[r2SCAN] InGaZnO4 (P2/m), vacancy-Sn pair (VZn–SnGa), Ga and Zn ordered in rows, charge -1 (remark: such values missed their lab check, which had only other elements): initial-state chemical shift of the zinc 2p binding energy for one atom 4.3 Å from the centre of the defect, referenced to the perfect lattice = -0.49 eV, initial-state chemical shift of the gallium 2p binding energy for one atom 4.3 Å from the centre of the defect, referenced to the perfect lattice = -0.54 eV